First-principles data

formula & case & theory & remark & result \\
\hline
tellurium replacing silicon at the interface between type-B NiSi2(111) and Si(111) & 1.95×10¹⁴ per cm² & r2SCAN meta-GGA & an idealized interface; this method failed its lab check & energy relative to the main interface site (in place of Si, in the interior of Si) 1.24 eV; energy relative to the main interface site (in place of Si, in the sixth atomic layer of Si) 1.15 eV; energy relative to the main interface site (in place of Si, in the third atomic layer of Si) 0.89 eV; energy relative to the main interface site (in place of Si, in the second atomic layer of Si) 0.71 eV; energy relative to the main interface site (in place of Si, in the first atomic layer of Si) 0.52 eV; energy relative to the main interface site (in place of Si, in the first atomic layer of NiSi2) 0.00 eV \\
Si→P substitution at the TiSi(101)/Si(001) junction interface & 1.69×10¹⁴ per cm² & r2SCAN meta-GGA & an idealized interface; this method failed its lab check & energy relative to the main interface site (in place of Si, in the interior of Si) 0.95 eV; energy relative to the main interface site (in place of Si, in the seventh atomic layer of Si) 0.85 eV; energy relative to the main interface site (in place of Si, in the third atomic layer of Si) 0.54 eV; energy relative to the main interface site (in place of Si, in the second atomic layer of Si) 0.19 eV; energy relative to the main interface site (in place of Si, in the first atomic layer of Si) 0.52 eV; energy relative to the main interface site (in place of Si, in the first atomic layer of TiSi) 0.07 eV \\
interstitial H at the Ti5Si3(0001)/Si0.5Ge0.5(111) interface & 1.88×10¹⁴ per cm² & HSE06 hybrid DFT & the contact is strongly strained; an idealized interface; the same calculation in r2SCAN failed its lab check & energy relative to the main interface site (as an interstitial, in the interior of Si0.5Ge0.5) 1.63 eV; energy relative to the main interface site (as an interstitial, in the interface) -0.05 eV; energy relative to the main interface site (as an interstitial, in the interior of Ti5Si3) -0.72 eV \\
Si→Bi substitution at the WSi2(110)/Si(111) junction interface & 1.95×10¹⁴ per cm² & HSE06 hybrid DFT & the contact is strongly strained; a lone dopant may differ; an idealized interface; the same calculation in r2SCAN failed its lab check & energy relative to the main interface site (in place of Si, in the interior of Si) 1.04 eV; energy relative to the main interface site (in place of Si, in the third atomic layer of Si) 0.35 eV; energy relative to the main interface site (in place of Si, in the second atomic layer of Si) 0.20 eV; energy relative to the main interface site (in place of Si, in the first atomic layer of Si) 0.00 eV; energy relative to the main interface site (in place of Si, in the interior of WSi2) 4.46 eV \\
Ge/Si0.25Ge0.75(001) heterojunction with an interfacial Ge or Si atom replaced by Tl & 1.59×10¹⁴ per cm² & HSE06 hybrid DFT & the alloy is an ordered stand-in & energy relative to the main interface site (in place of Si, in the interior of Si0.25Ge0.75) 0.09 eV; energy relative to the main interface site (in place of Ge, in the first atomic layer of Ge) 0.02 eV; energy relative to the main interface site (in place of Ge, in the second atomic layer of Ge) 0.00 eV; energy relative to the main interface site (in place of Ge, in the interior of Ge) -0.01 eV \\
Y_Ni substitutional defect at the interface between NiSi(100) and Si(111) & 1.3×10¹⁴ per cm² & r2SCAN meta-GGA & another sort of site lies lower; the contact is strongly strained; a lone dopant may differ; an idealized interface; this method failed its lab check & energy relative to the main interface site (in place of Si, in the interior of Si) 2.47 eV; energy relative to the main interface site (in place of Ni, in the first atomic layer of NiSi) 0.34 eV; energy relative to the main interface site (in place of Si, in the second atomic layer of NiSi) -0.68 eV; energy relative to the main interface site (in place of Si, in the third atomic layer of NiSi) -0.75 eV; energy relative to the main interface site (in place of Ni, in the fourth atomic layer of NiSi) 0.00 eV; energy relative to the main interface site (in place of Ni, in the interior of NiSi) 1.96 eV \\
substitutional Mg on the Al or Ga site at the AlAs/GaAs(001) heterointerface & 1.56×10¹⁴ per cm² & HSE06 hybrid DFT & - & energy relative to the main interface site (in place of Ga, in the interior of GaAs) -0.04 eV; energy relative to the main interface site (in place of Ga, in the second atomic layer of GaAs) 0.00 eV; energy relative to the main interface site (in place of Al, in the first atomic layer of AlAs) 0.00 eV; energy relative to the main interface site (in place of Al, in the interior of AlAs) 0.09 eV \\
Ge→As substitution at the TiGe2(010)/Ge(001) junction interface & 1.24×10¹⁴ per cm² & HSE06 hybrid DFT & the contact is strongly strained; an idealized interface; the same calculation in r2SCAN failed its lab check & energy relative to the main interface site (in place of Ge, in the interior of Ge) 1.24 eV; energy relative to the main interface site (in place of Ge, in the third atomic layer of Ge) 0.46 eV; energy relative to the main interface site (in place of Ge, in the first atomic layer of TiGe2) 0.00 eV; energy relative to the main interface site (in place of Ge, in the second atomic layer of TiGe2) 0.01 eV; energy relative to the main interface site (in place of Ge, in the interior of TiGe2) 0.27 eV \\
S in place of Ge or Si at the interface of Si0.5Ge0.5 on Si(111) & 1.95×10¹⁴ per cm² & r2SCAN meta-GGA & the alloy is an ordered stand-in & energy relative to the main interface site (in place of Si, in the interior of Si) 0.07 eV; energy relative to the main interface site (in place of Si, in the sixth atomic layer of Si) 0.07 eV; energy relative to the main interface site (in place of Si, in the third atomic layer of Si) 0.07 eV; energy relative to the main interface site (in place of Si, in the second atomic layer of Si) 0.00 eV; energy relative to the main interface site (in place of Si, in the first atomic layer of Si) 0.10 eV; energy relative to the main interface site (in place of Si, in the interior of Si0.5Ge0.5) 0.17 eV \\
substitutional Se on the As or P site at the In0.5Ga0.5As/InP(001) heterointerface & 1.43×10¹⁴ per cm² & r2SCAN meta-GGA & - & energy relative to the main interface site (in place of P, in the interior of InP) 0.06 eV; energy relative to the main interface site (in place of P, in the sixth atomic layer of InP) 0.05 eV; energy relative to the main interface site (in place of P, in the fourth atomic layer of InP) 0.03 eV; energy relative to the main interface site (in place of P, in the second atomic layer of InP) 0.00 eV; energy relative to the main interface site (in place of As, in the first atomic layer of In0.5Ga0.5As) 0.03 eV; energy relative to the main interface site (in place of As, in the interior of In0.5Ga0.5As) 0.00 eV \\
Si→C substitution at the CoSi2(001)/Si(001) interface (0.5 ML Co model) & 1.69×10¹⁴ per cm² & HSE06 hybrid DFT & another sort of site lies lower; the contact is strongly strained; a lone dopant may differ; an idealized interface; the same calculation in r2SCAN failed its lab check & energy relative to the main interface site (in place of Si, in the interior of Si) 0.16 eV; energy relative to the main interface site (in place of Si, in the third atomic layer of Si) 0.10 eV; energy relative to the main interface site (in place of Si, in the second atomic layer of Si) 0.00 eV; energy relative to the main interface site (as an interstitial, in the interface) -0.15 eV; energy relative to the main interface site (in place of Si, in the interior of CoSi2) 2.46 eV \\
Si→Te substitution at the TiSi(111)/Si(001) junction interface & 1.12×10¹⁴ per cm² & HSE06 hybrid DFT & a lone dopant may differ; an idealized interface; the same calculation in r2SCAN failed its lab check & energy relative to the main interface site (in place of Si, in the interior of Si) 1.77 eV; energy relative to the main interface site (in place of Si, in the third atomic layer of Si) 0.52 eV; energy relative to the main interface site (in place of Si, in the first atomic layer of Si) 0.00 eV; energy relative to the main interface site (in place of Si, in the interior of TiSi) 2.20 eV \\